{"compound": "Ag4CdGe2S7", "space_group": "Cc", "method": "r2SCAN meta-GGA", "ε_elec from r2SCAN": 6.63}
{"compound": "Al1 Cd1 Sb1 Te1", "space_group": "Pmn2₁, no. 31", "method": "r2SCAN meta-GGA", "ε_elec from r2SCAN": 8.90}
{"compound": "ordered Mg₀.₂₅Hg₀.₇₅Te", "space_group": "I4̄2m, no. 121", "method": "r2SCAN meta-GGA", "ε_elec from r2SCAN": 10.46}
{"compound": "Ba4 Hf3 O10", "space_group": "I4/mmm, no. 139", "method": "r2SCAN meta-GGA", "ε_elec from r2SCAN": 4.21}
{"compound": "ordered AgGaSe₀.₅S₁.₅", "space_group": "C2, no. 5", "method": "r2SCAN meta-GGA", "ε_elec from r2SCAN": 6.58}
{"compound": "As1 In1 Se1 Zn1", "space_group": "R3m, no. 160", "method": "r2SCAN meta-GGA", "ε_elec from r2SCAN": 9.00}
{"compound": "Al1 O6 Y3", "space_group": "Cmc2₁, no. 36", "method": "r2SCAN meta-GGA", "ε_elec from r2SCAN": 3.69}
{"compound": "Ag1 As1 Mo1 O6", "space_group": "Pnma, no. 62", "method": "r2SCAN meta-GGA", "ε_elec from r2SCAN": 4.51}
{"compound": "Al1 Cu1 Se1 Te1", "space_group": "Cc, no. 9", "method": "r2SCAN meta-GGA", "ε_elec from r2SCAN": 7.87}
{"compound": "As5 B1 O20 Pb6", "space_group": "P4̄, no. 81", "method": "r2SCAN meta-GGA", "ε_elec from r2SCAN": 3.80}
{"compound": "cubic SrTiO₃", "expt.": "electronic permittivity 6.1 (from refractive index squared)", "method": "r2SCAN meta-GGA", "ε_elec from r2SCAN": 5.64}
{"compound": "Ge1 La1 S3", "space_group": "P2₁/c, no. 14", "method": "r2SCAN meta-GGA", "ε_elec from r2SCAN": 6.48}
{"compound": "Ca1 Ge3 S4", "space_group": "Pm, no. 6", "method": "r2SCAN meta-GGA", "ε_elec from r2SCAN": 11.44}
{"compound": "O4 Se1 Te1", "space_group": "Ima2, no. 46", "method": "r2SCAN meta-GGA", "ε_elec from r2SCAN": 4.26}
{"compound": "K1 P3 Zn4", "space_group": "R3̄m, no. 166", "method": "r2SCAN meta-GGA", "ε_elec from r2SCAN": 9.11}
{"compound": "Na2 O4 W1", "space_group": "Fd3̄m, no. 227", "method": "r2SCAN meta-GGA", "ε_elec from r2SCAN": 2.73}
{"compound": "Cd1 In1 P1 Se1", "space_group": "R3m, no. 160", "method": "r2SCAN meta-GGA", "ε_elec from r2SCAN": 8.17}
{"compound": "marcasite-type RuP₂", "method": "r2SCAN meta-GGA", "ε_elec from r2SCAN": 17.41}
{"compound": "O8 Sn1 Ti3", "space_group": "P2, no. 3", "method": "r2SCAN meta-GGA", "ε_elec from r2SCAN": 5.88}
{"compound": "K1 Nd1 O3 Pd1", "space_group": "C2/m, no. 12", "method": "r2SCAN meta-GGA", "ε_elec from r2SCAN": 5.10}
{"compound": "TiGeO4", "space_group": "Cmmm", "method": "r2SCAN meta-GGA", "ε_elec from r2SCAN": 5.38}
{"compound": "CdZn4Se4S", "space_group": "Imm2", "method": "r2SCAN meta-GGA", "ε_elec from r2SCAN": 6.25}
{"compound": "Ge2 I6 Pb1", "space_group": "R3̄m, no. 166", "method": "r2SCAN meta-GGA", "ε_elec from r2SCAN": 6.74}
{"compound": "ordered Mg₀.₄Hg₀.₄Cd₀.₂Se", "space_group": "I4̄m2, no. 119", "method": "r2SCAN meta-GGA", "ε_elec from r2SCAN": 6.86}
{"compound": "Mg2ZnSe2S", "space_group": "Cmc21", "method": "r2SCAN meta-GGA", "ε_elec from r2SCAN": 4.62}
{"compound": "Bi7 O18 Ta3", "space_group": "P1, no. 1", "method": "r2SCAN meta-GGA", "ε_elec from r2SCAN": 5.67}
{"compound": "In1 Na1 Se2", "space_group": "I4̄2d, no. 122", "method": "r2SCAN meta-GGA", "ε_elec from r2SCAN": 4.91}
{"compound": "thortveitite-type Mg2As2O7", "space_group": "C2/m", "method": "r2SCAN meta-GGA", "ε_elec from r2SCAN": 2.97}
{"compound": "Zn4TeSe3", "space_group": "P-43m", "method": "r2SCAN meta-GGA", "ε_elec from r2SCAN": 6.80}
{"compound": "Bi2 Mg1 O4", "space_group": "C2/m, no. 12", "method": "r2SCAN meta-GGA", "ε_elec from r2SCAN": 4.96}
{"compound": "C2 Hf1 N4", "space_group": "Pbcn, no. 60", "method": "r2SCAN meta-GGA", "ε_elec from r2SCAN": 4.10}
{"compound": "Ag8Cd4TiSi3Te8Se8", "space_group": "C2", "method": "r2SCAN meta-GGA", "ε_elec from r2SCAN": 8.54}